Calculated properties

formula & space group & case & theory & remark & result & experiment \\
\hline
Sr$_{2}$LuNi$_{3}$O$_{7}$ (strontium lutetium nickel oxide) & No. 25 & - & PBE+U & - & total magnetic moment per atom 0.4 Bohr magnetons per atom & - \\
Ti3WSi4 & Pmmm & - & MACE-MPA-0 (machine-learned potential) & - & average volume per atom 15 Å3/atom & - \\
HfZrW$_{2}$N$_{4}$O$_{4}$ & No. 8 & - & PET-OMat-S (machine-learned potential) & - & average volume per atom 14 Å3/atom & - \\
Ag$_{5}$CuSn$_{2}$ intermetallic & No. 25 & - & PBEsol & - & unit-cell parameter a 4.712 Å; b lattice parameter 5.822 Å; c-axis length 5.100 Å; density ρ 9.974 g cm⁻³; ⟨d$_{NN}$⟩ 2.865 Å; shortest Cu–neighbor distance in the first coordination shell 2.863 Å & - \\
CdI2-type magnesium iodide & No. 164 & biaxially strained by +0.8% in the (0001) plane & HSE03 & - & calculated band gap 4.2 eV & - \\
W3Zr4MoSi8 & Pm & - & LDA & - & average volume per atom 15 Å3/atom & - \\
WV$_{3}$O$_{8}$ (tungsten vanadium oxide) & No. 47 & - & PW91 & - & average volume per atom 10 Å3/atom & - \\
In3Ga2AlP6 & C222 & on the lattice of In3Ga2AlAs6 & LDA & - & calculated band gap 0.4 eV & - \\
L10 NiFe & P4/mmm & +0.75% uniaxial strain along [001] & r2SCAN & - & mean density of states in a window of roughly ±0.2 eV centred on E$_{F}$ 0.616 states/eV per atom; ⟨v$_{F}$⟩ 4.995 10⁵ m/s; spin polarization near E$_{F}$ -51.95 %; largest atomic spin magnetic moment 2.936 Bohr magnetons & unstrained Fe0.5Ni0.5 (alloy, Fm-3m): ordered moment 2.54 μB (single crystal, for Fe, 300 K, disordered, neutron scattering) \\
Sr2HfTiO6 & I4/m & - & MACE-MPA-0 (machine-learned potential) & - & E$_{form}$ -3.4 eV/atom & - \\
CuH$_{4}$VO$_{4}$ & No. 2 & - & r²SCAN+rVV10 & - & total magnetic moment per atom 0.2 Bohr magnetons per atom & - \\
Ge$_{2}$SbScTe$_{5}$ & No. 156 & - & rev-vdW-DF2 & - & directional harmonic mean hole mass ⟨1/m$_{h}$*⟩⁻¹ 0.121 m_e & - \\
B$_{3}$NAs$_{2}$ & No. 44 & - & r2SCAN & - & directional harmonic mean hole mass ⟨1/m$_{h}$*⟩⁻¹ 0.237 m_e & - \\
Cs2AgYBr6 & Fm-3m & - & HSE03 & - & calculated band gap 4.5 eV & - \\
Li$_{2}$TaNbO$_{6}$ (lithium tantalum niobium oxide) & No. 148 & - & PBEsol0 & - & calculated direct band gap 5.133 eV & - \\
Fe7Co & P2/m & -2% uniaxial strain along [010] & PBEsol & - & longest center-to-vertex distance in the Co coordination polyhedron 2.431 Å; avg. transverse strain ε$_{T}$ 0.626 % & - \\
Fe$_4$MgNiO$_8$ & R3m & - & PET-OMat-S (machine-learned potential) & - & average volume per atom 11 Å3/atom & - \\
VCl3 & - & sheet & r2SCAN & not the ground state & E$_{vac}$ − E$_{F}$ 6.4 eV & - \\
Ni$_{2}$GaAl$_{2}$ intermetallic & No. 156 & - & PBE & - & mean density of states in a window of roughly ±0.2 eV centred on E$_{F}$ 0.267 states/eV per atom & - \\
O3-NaCoO2 & R-3m & +1.6% uniaxial strain along [1-100] & r2SCAN & doubtful & strain energy per atom 2.247 meV atom⁻¹ & - \\
GaSe (gallium selenide) & - & two-dimensional crystal & PBEsol+D3(BJ) & - & electron affinity (EA) 3.7 eV & - \\
VMoN$_{2}$ (vanadium molybdenum nitride) & No. 123 & - & PBEsol & - & mean density of states in a window of roughly ±0.2 eV centred on E$_{F}$ 0.816 states/eV per atom; ⟨v$_{F}$⟩ 3.925 10⁵ m/s; spin polarization near E$_{F}$ 8.37 % & - \\
Fe$_{6}$GaSn intermetallic & No. 123 & - & SevenNet-0 (machine-learned potential) & - & Voigt–Reuss–Hill shear modulus 60.73 GPa; isotropic Young's modulus in the Voigt–Reuss–Hill (VRH) scheme 161.0 GPa; elastic tensor component C$_{11}$ 207.5 GPa; elastic tensor component C$_{12}$ 125.4 GPa; elastic tensor component C$_{13}$ 129.0 GPa; elastic tensor component C$_{33}$ 200.5 GPa & - \\
TaSi$_{2}$C$_{3}$ & No. 156 & biaxially strained by -1% in the (0001) plane & r2SCAN & - & calculated band gap 0.0 eV & - \\